According to WC, CrIrGa2 in Fm-3m has an electronic density of states near the Fermi level (within about 0.2 eV) of 0.444 states/eV per atom, a Fermi velocity averaged over the Fermi surface of 3.485 10⁵ m/s, a degree of spin polarisation around E_F of -7.81 % and a largest local spin magnetic moment μ_spin of 2.622 μ_B. At the r2SCAN level, a TiCo2Si(110) slab in Fm-3m (d_slab = 6.0 Å) shows an electronic density of states near the Fermi level (within about 0.2 eV) of 0.518 states/eV per atom, a degree of spin polarisation around E_F of -4.43 % and a largest local spin magnetic moment μ_spin of 1.032 μ_B. At the PBEsol level, ScAg4 in I4/m shows an electronic density of states near the Fermi level (within about 0.2 eV) of 0.346 states/eV per atom. According to r2SCAN, the (110) surface of MgSc3Fe2 in P4/mmm (8.8 Å film) has an electronic density of states near the Fermi level (within about 0.2 eV) of 0.826 states/eV per atom, a degree of spin polarisation around E_F of -6.17 % and a largest local spin magnetic moment μ_spin of 2.758 μ_B. At the PBEsol level, a Co4Pt(110) slab in I4/m (d_slab = 12.0 Å) shows an electronic density of states near the Fermi level (within about 0.2 eV) of 1.131 states/eV per atom, a degree of spin polarisation around E_F of -71.70 % and a largest local spin magnetic moment μ_spin of 2.011 μ_B. At the BLYP level, V5Ge in Cmmm shows an electronic density of states near the Fermi level (within about 0.2 eV) of 0.953 states/eV per atom. At the r2SCAN+rVV10 level, a rock salt TaC(001) slab (d_slab = 11.1 Å) shows an electronic density of states near the Fermi level (within about 0.2 eV) of 0.311 states/eV per atom. At the PBEsol level, the (100) surface of SrAu3Sn2 in C2/m (8.3 Å film) (remark: doubtful) shows an electronic density of states near the Fermi level (within about 0.2 eV) of 0.313 states/eV per atom. At the LDA level, a (001) film of HfSi (about 8 Å thick, with Pt for the outermost Hf) shows an electronic density of states near the Fermi level (within about 0.2 eV) of 0.709 states/eV per atom. According to N12, SrCaCu2P2 in P-3m1 has an electronic density of states near the Fermi level (within about 0.2 eV) of 0.116 states/eV per atom. At the HSE06 level, a HfNb2Si2(100) slab in P4/mbm (d_slab = 13.6 Å) shows an electronic density of states near the Fermi level (within about 0.2 eV) of 0.464 states/eV per atom. At the LDA+SOC level, Ti3Pd4In2 in P-3m1 shows an electronic density of states near the Fermi level (within about 0.2 eV) of 0.916 states/eV per atom, a largest local spin magnetic moment μ_spin of 0.065 μ_B and a magnitude of the largest atomic orbital magnetic moment of 0.000 μ_B. At the PBEsol level, the (100) surface of Ni3Cu4 in C2/m (8.2 Å film) shows an electronic density of states near the Fermi level (within about 0.2 eV) of 1.026 states/eV per atom. According to WC, a thin film exposing the (11-20) face of Mg4Pt2GaGe (~11 Å thick, indexed on the ordered crystal's axes, outermost Mg replaced by Ag) (remark: doubtful) has an electronic density of states near the Fermi level (within about 0.2 eV) of 0.464 states/eV per atom. According to r2SCAN+SOC, a Mg4ScRh5(110) slab in P4/mmm (d_slab = 8.8 Å) has an electronic density of states near the Fermi level (within about 0.2 eV) of 0.605 states/eV per atom. At the r2SCAN level, a MgIrP(010) slab in P2_1/c (d_slab = 5.2 Å) shows an electronic density of states near the Fermi level (within about 0.2 eV) of 0.500 states/eV per atom. At the HSE06 level, a BaSr2FeO5(010) slab in Immm (d_slab = 11.7 Å) shows an electronic density of states near the Fermi level (within about 0.2 eV) of 0.034 states/eV per atom, a degree of spin polarisation around E_F of 100 % and a largest local spin magnetic moment μ_spin of 3.875 μ_B. According to PBEsol, a Zr6AlAs2(10-10) slab in P-62m (d_slab = 12.7 Å) has an electronic density of states near the Fermi level (within about 0.2 eV) of 1.016 states/eV per atom. According to PBEsol, a Ti4VN4(001) slab in I4/m (d_slab = 4.2 Å) has an electronic density of states near the Fermi level (within about 0.2 eV) of 0.661 states/eV per atom. At the GAM level, a MgNiSn2(100) slab in Cmmm (d_slab = 9.2 Å) (remark: doubtful) shows an electronic density of states near the Fermi level (within about 0.2 eV) of 0.593 states/eV per atom. According to r2SCAN+SOC, V6Ga2C in I4/mmm has an electronic density of states near the Fermi level (within about 0.2 eV) of 0.789 states/eV per atom. At the rev-vdW-DF2 level, the (11-20) surface of Ti4SnPN2 in P-6m2 (7.8 Å film) shows an electronic density of states near the Fermi level (within about 0.2 eV) of 0.565 states/eV per atom. At the HSE06 level, the (11-20) surface of Au2Sb in P63/mmc (6.2 Å film) shows an electronic density of states near the Fermi level (within about 0.2 eV) of 0.411 states/eV per atom. According to r2SCAN, a thin film exposing the (100) face of Cr4Ru (thickness ≈ 10 Å, indexed as {210} in the underlying cubic cell) has an electronic density of states near the Fermi level (within about 0.2 eV) of 0.935 states/eV per atom.